Computed values

## BrI (space group Cmcm, No. 63), relaxed from Cmc2_1
rev-vdW-DF2 results
remark: doubtful
lattice constant a: 7.044 Å
lattice constant b: 4.770 Å

## beryllium selenide (space group P6₃/mmc, No. 194)
evGW0@r²SCAN results
calculated band gap: 1.11 eV
measured: BeSe (adamantine, F-43m): band gap = 4.3 eV (300 K)

## ZrIr₂Pd (space group P4/mmm, No. 123)
OFR2 results
density of states within about 0.2 eV of the Fermi level: 0.650 states/eV per atom
mean Fermi velocity: 4.792 10⁵ m/s

## B₂Al₆N₄Sb₃As (space group Cm, No. 8)
PBEsol results
volume: 17.1 Å³/atom

## tin monosulfide (space group Pm3̄m, No. 221)
PET-MAD-S 1.6 (machine-learned potential) results
formation energy: -0.14 eV/atom
measured: SnS (Pnma): formation enthalpy = -0.518 eV/atom (298 K)

## Pt2Zn4GaSi (space group P-6)
PET-MAD-S 1.6 (machine-learned potential) results
bulk modulus: 125 GPa

## Hf2IrSi2 (space group C2/m), at 2 GPa
r2SCAN results
longest distance from Hf to its first shell of neighbours: 3.429 Å
change in volume: -1.000 %

## Fe₃CoPt₂ (space group P2/m, No. 10)
PBEsol results
net magnetic moment: 1.78 μB/atom

## Ta2CrOs (space group P4/mmm)
PBEsol results
lowest optical phonon at the zone centre (negative if imaginary): 107.3 cm⁻¹

## CeNiCd (space group P6̄2m, No. 189)
r2SCAN results
density of states within about 0.2 eV of the Fermi level: 1.428 states/eV per atom

## gold(III) chloride (space group P2₁/c, No. 14), 8 GPa
GLLB-SC results
mean electron effective mass: 1.47 m_e

## Au₄Hf₂Se₅S (space group Pm, No. 6)
PBEsol results
mean distance from the Au site to its first shell of neighbours: 2.851 Å

## Mo3Rh4Ir (space group Cmm2)
r²SCAN+rVV10 results
density of states within about 0.2 eV of the Fermi level: 0.886 states/eV per atom

## CoPt₃Ni₄ (space group Imm2, No. 44), +2% biaxial strain parallel to (100)
HISS results
remark: doubtful: the cells may be in different spin or electronic states, so their differences needn't come from the stated change
density of states within about 0.2 eV of the Fermi level: 0.254 states/eV per atom
spin polarisation near the Fermi level: -33.58 %
largest spin moment on one atom: 2.426 μB

## SnTe₃ (space group P4/nmm, No. 129)
SG4 results
calculated band gap: 0.00 eV

## La₄Ni₆Au₂SiGe₇ (space group I4̄2m, No. 121), -1% biaxial strain parallel to (001)
r2SCAN results
strain normal to the (001) plane: 1.027 %